r²SCAN gives SrCeAlS4 [No. 11] a calculated energy band gap of 1.00 eV.

r²SCAN predicts that Th6AsSe2S3 [No. 12] has a Fermi-level density of states g(EF) in the presence of SOC of 0.58 per eV per atom.

r²SCAN predicts that Rh(Se2O5)(SeO4) [No. 9] has a ⟨q_Bader⟩(Rh) of 1.75 e, a ⟨q_Bader⟩(Se) of 2.37 e and a ⟨q_Bader⟩(O) of -0.99 e.

HSE gives PdAuO2 [No. 194] a largest sphere-integrated Pd moment magnitude of 0.71 μB.

r²SCAN predicts that K2SiO2S [No. 2] has an effective electron mass at 20° to the [1−10] direction of 0.40 mₑ, an effective electron mass at 8° to the [110] direction of 0.44 mₑ and a conduction-band effective mass at 18° from the normal to the (001) plane of 0.48 mₑ.

r²SCAN gives Cr3Ni [No. 65] an imaginary dielectric function ε2 (interband only) at 3 eV of 25 and an imaginary dielectric function ε2 (interband only) at 5 eV of 11.

r²SCAN gives Sr3Ga2SnSi [No. 44] a shortest Ga–Ga distance of 2.43 Å, a shortest Ga–Si bond length of 2.55 Å, a shortest Ga–Sn bond length of 2.67 Å, a shortest Sr–Ga bond length of 3.26 Å and a shortest Sr–Sn bond length of 3.37 Å.

r²SCAN predicts that TiCrC [No. 189] has a Vzz(Ti) of -1.03 ×10²¹ V/m², a ηQ(Ti) of 0.75, a size of the Ti NMR quadrupolar coupling CQ of 6.12 MHz, a highest zero-field quadrupole resonance frequency of the Ti nuclei of 1.23 MHz, a Vzz(Cr) of 2.83 ×10²¹ V/m² and a ηQ(Cr) of 0.03.